Computed values

| formula | space group | theory | result |
|---|---|---|---|
| hexagonal Ti<sub>4</sub>C<sub>2</sub>AsTe | P-6m2 | r²SCAN | electron occupation of the 3d subshell per titanium atom 2.9; barycentre of the filled part of the Ti 3d band referenced to the Fermi energy -2.52 eV; electron occupation of the 2p subshell per carbon atom 3.4; barycentre of the filled part of the C 2p band referenced to the Fermi energy -3.32 eV; electron occupation of the 4s subshell per arsenic atom 1.6; barycentre of the filled part of the As 4s band referenced to the Fermi energy -11.01 eV |
| monoclinic Ba<sub>2</sub>CuP<sub>2</sub>O<sub>8</sub> | C2/m | r²SCAN | elastic modulus c<sub>44</sub> 14.1 GPa; elastic modulus c<sub>55</sub> 27.3 GPa; elastic modulus c<sub>66</sub> 20.8 GPa; elastic modulus c<sub>15</sub> 1.3 GPa; elastic modulus c<sub>25</sub> 5.4 GPa; elastic modulus c<sub>35</sub> -4.6 GPa |
| tetragonal Li<sub>6</sub>Po<sub>2</sub>Se | I4/mmm | r²SCAN shifted to the HSE06 gap | long-wavelength index of refraction 2.25; high-frequency dielectric constant ε<sub>∞</sub> 5.07; optical constant n at 589 nm 2.39; Δn(λ → ∞) 0.019; birefringence (λ = 589 nm) 0.023; Abbe value 11 |
| tetragonal GdTl<sub>2</sub>NaF<sub>6</sub> | I4/m | r²SCAN | ΔE<sub>f</sub> -3.07 eV per atom |